First-principles data

With DFT-PBEsol, we obtain for MoSiC2 (P-4m2) a cell parameter a of 3.116 Å, a lattice parameter c of 4.774 Å, a D_calc of 5.302 g/cm³, an average nearest-neighbor distance ⟨d_NN⟩ of 1.934 Å, a shortest Mo–neighbor distance in the first coordination shell of 2.026 Å and a longest Mo bond length in the first coordination shell of 2.026 Å.